Crystal & Case & Functional & Remark & Result \\
\hline
partially F-substituted H–Si(111), one H per top Si atom before 5.2 H→F exchanges per nm² & one impact of a neutral 25 eV Ar atom, 0° incidence, line of flight 1.28 Å from F located 1.6 Å above the top and 1.25 Å from Si located 0.1 Å under the top, surface temperature 0 K & r2SCAN+rVV10 on r2SCAN geometries & not checked against measurements; an atom ended towards the impact's periodic image; one trajectory, not a mean & lasting energy change (of the relaxed slab holding the Ar and whatever left it, at rest, over the untouched slab and the free projectile) 8.68 eV \\
β-Si$_3$N$_4$(0001) with 6.0 F per nm² and 6.0 NH per nm² & one impact of a neutral 50 eV Ar atom, θ = 0°, impact point 0.1 Å from the uppermost Si atom, impact parameter 0.93 Å to an F at +1.1 Å and 0.10 Å to an Si at −0.1 Å relative to the top, T$_s$ = 0 K & r²SCAN & not checked against measurements; one trajectory, not a mean & lasting energy change (of the relaxed slab and whatever left it, at rest, over the untouched slab and the free projectile) 4.19 eV \\
amorphous SiO$_2$ with 1.4 free OH groups per nm² & one impact of a neutral 25 eV Kr atom, incident along the normal, aimed at a point 0.1 Å from the highest Si atom, on a line that passes 1.28 Å from O at the top and 1.96 Å from H 0.1 Å above the top, slab at 0 K & RPBE on r2SCAN geometries & not checked against measurements; one trajectory, not a mean; a learned potential made the glass & lasting energy change (of the relaxed slab and whatever left it, at rest, over the untouched slab and the free projectile) 4.13 eV \\
bare m-HfO$_2$($\bar{1}$11) surface & one impact of a neutral 25 eV F atom, normal incidence, impact line 0.80 Å from an O atom 1.2 Å below the top and 1.59 Å from a Hf atom 1.2 Å below the top, slab at 0 K & RPBE on r2SCAN geometries & not checked against measurements; one trajectory, not a mean & lasting energy change (of the relaxed slab holding the F and whatever left it, at rest, over the untouched slab and the free projectile) -1.19 eV \\
pristine W(110) & one impact of a neutral 75 eV Ar atom, normal incidence, impact parameter 0.87 Å to a topmost W and 0.84 Å to a second W 2.1 Å below the top, T = 0 K & r²SCAN & not checked against measurements; a longer run might end differently; one trajectory, not a mean & lasting energy change (of the relaxed slab and whatever left it, at rest, over the untouched slab and the free projectile) 3.50 eV \\
clean Si$_{0.5}$Ge$_{0.5}$(100)-p(2×2) surface with buckled dimers & one impact of a neutral 50 eV Ar atom, along the surface normal, aimed 0.1 Å off the midpoint of the widest opening between the top atoms, line of flight 0.51 Å from Ge 2.9 Å down and 1.52 Å from Ge 4.3 Å down from the top, substrate at 0 K & PBEsol on r2SCAN geometries & not checked against measurements; the slab is thin for this impact; not converged with the k-mesh; one trajectory, not a mean & lasting energy change (of the relaxed slab and whatever left it, at rest, over the untouched slab and the free projectile) 6.55 eV \\